DFT results

Within DFT-PBE, the (001) surface of WGe2 (I4/mmm) (12.4 Å film) is found to have a work function of 4.5 eV.
The (010) facet of gallium aluminum arsenide GaAlAs2 (Cm) (d_slab = 10.0 Å) was studied in HSE06@PBE, where its electron affinity equals 3.6 eV.
Within DFT-PBEsol, the titanium (11-20) surface (P6/mmm) (d_slab = 4.5 Å) is found to have a surface energy of 2.1 J/m². In the lab, Ti (phase not stated) shows a mean surface energy of 1.69 J/m² (at the melting point).
The (100) surface of InAlN2 (Pna21) (11.4 Å film) was studied in DFT (LDA), where its theoretical band gap equals 1.1 eV. When Al0.5In0.5N (alloy, wurtzite, P63mc) is measured, the optical gap is 2.56 eV (film, sputtered on sapphire, degenerate n-type 10^20-10^21 cm-3, Burstein-Moss shifted).
the cadmium(II) oxide (110) surface (F-43m) (d_slab = 7.2 Å) was studied in DFT-PBEsol, where its electron affinity equals 5.2 eV.
The (11-20) surface of HfTiN2 (P-6m2) (9.2 Å film) was studied in DFT-PBE, where its density of states within about 0.2 eV of the Fermi level equals 0.582 states/eV per atom.
Within PET-OMAD-S+D3(BJ) (machine-learned potential), the Ga5P3As2 (11-20) surface (R3m) (d_slab = 4.0 Å) is found to have a surface energy of 0.9 J/m².
Within PET-OMat-S (machine-learned potential), Ga2In3P2As3 (R3m) is found to have an elastic constant C44 of 26.83 GPa, a Poisson's ratio (Hill average) of 0.271, a Vickers hardness (empirical estimate) of 4.477 GPa, a longitudinal speed of sound in a polycrystal of 4.383 km/s, a transverse speed of sound in a polycrystal of 2.458 km/s and an elastic Debye temperature of 274.6 K.
Within DFT-PBE, Zr2BC (R-3m) (remark: without LO-TO splitting) is found to have a top optical phonon of 602 cm⁻¹.
Zn_{Ga} in indium gallium aluminum oxide In2GaAlO6 (R3) (substitution level 1/4) was studied in DFT-PBE, where its lattice constant a equals 5.267 Å, its lattice constant c equals 13.87 Å, its mean distance from the doped site to its 6 nearest neighbours equals 2.145 Å and its change in volume per atom equals 0.980 %.
The (001) facet of molybdenum iron boride MoFe2B4 (Immm) (d_slab = 18.8 Å) was studied in DFT-r2SCAN, where its net moment equals 0.4 μB per atom.
Neutral Va_{Ge} (next to 1 Ge and 3 Si) in Ge3Si (P63mc) (supercell size: 32 atoms) was studied in TASK, where its theoretical gap between filled and empty levels equals 0.000 eV.